DFT results

With r2SCAN, we obtain for the Pb_Cr defect in CrN (chromium nitride) [I4/mmm] (1 of 16 replaced) (remark: doubtful) a substitution energy of 6.5 eV.
Calculations on the Al_Zr defect in AlB2-type zirconium diboride [P6/mmm] (1 of 8 replaced) with MACE-MPA-0 (machine-learned potential) yield a substitution energy of 3.8 eV.
With MACE-MPA-0 (machine-learned potential), we obtain for the In_Mg defect in Mg₂Ga [P6₃/mmc] (1 of 36 replaced) a substitution energy of 0.0 eV.
Calculations on the Bi_Te defect (next to 4 Ag and 2 Sb) in Ag₃SbTe₄ [C2/m] (1 of 12 replaced) with PET-MAD-S 1.6 (machine-learned potential) yield a substitution energy of 0.3 eV.
With PBEsol+D3(BJ), we obtain for the As_S defect (next to 1 Ga and 2 In) in InGaS₂Se [Cm] (1 of 12 replaced) (remark: doubtful: it includes the strain energy of another functional's geometry) a substitution energy of 1.6 eV.
With LDA, we obtain for the As_S defect (site 3 of 4) in Ti₂Sn₂S₅Se₃ [Cm] (1 of 10 replaced) (remark: doubtful: it includes the strain energy of another functional's geometry) a substitution energy of 1.7 eV.
With PET-OMat-S (machine-learned potential), we obtain for the Al_Si defect in PtSi₂ [Pnnm] (1 of 16 replaced) a substitution energy of -0.1 eV.
Calculations on the Hg_Ag defect in YAgS₂ [P2/m] (1 of 8 replaced) with HSE06 (remark: doubtful: it includes the strain energy of another functional's geometry) yield a substitution energy of 1.2 eV.